First-principles data

Crystal  Space group  Case  Method  Result
trigonal Fe4MgSrO8  No. 162  -  hybrid DFT (HSE06)  mean atomic volume 12.3 Å³/atom
orthorhombic RhAcO3  No. 62  -  DFT (r2SCAN)  negative of the reaction energy for O2 uptake 1.81 eV per molecule; first-step O2 uptake by mass 2.9 %
triclinic Ta3SiBi2  No. 1  -  r2SCAN+rVV10  calculated density 11.84 g/cm3; energy relative to competing phases 94 meV per atom; cohesive energy per atom 6.05 eV atom⁻¹; D(EF) 0.47 per eV per atom
Be9BO9N  Pmm2  (152) surface  DFT (r2SCAN)  γ_surf 1.69 J/m^2